{"formula": "LaB3O6", "sg": "C2/c", "xc": "hybrid DFT (HSE06)", "computed E_g (direct) [eV]": 7.46}